Ga2Se4Sr (space group I422) was studied in r2SCAN+rVV10, where its average volume per atom equals 26.4 A^3/atom.